ordered In₀.₅Ga₀.₅Se₀.₅Te₀.₅ (R3m), -3% equibiaxial strain in (0001)
functional: PBE+D3(BJ)
V/N: 28.4 Å^3/atom

Ni4TiSiO8 (F-43m)
functional: RPBE
reciprocal of the direction-averaged inverse hole effective mass: 1.619 mₑ
max. atomic spin moment ms: 1.522 Bohr magnetons